Computed values

Ga3Al2P3Sb2 (Imm2, no. 44) by PET-OMat-S (machine-learned potential) (remark: without LO-TO splitting) => highest zone-center phonon 405 cm-1
TaPd (P4/nmm), -3% biaxial strain in the (001) plane by HSE06 hybrid DFT => theoretical band gap 0.00 eV
In3Ga3N4Sb2 (P3m1, no. 156) by DFT-LDA (remark: doubtful: it includes the strain energy of another functional's geometry) => formation energy -0.12 eV/atom
Pt2CdB (P-3m1, no. 164) by r2SCAN meta-GGA (remark: doubtful: it relaxed to a cell whose proportions differ from the given one's by over 8%) => density of states within about 0.2 eV of the Fermi level 0.366 states/eV per atom, mean Fermi velocity 6.134 10⁵ m/s, elastic constant C11 134.1 GPa, elastic constant C12 150.3 GPa, elastic constant C13 151.3 GPa, elastic constant C33 219.5 GPa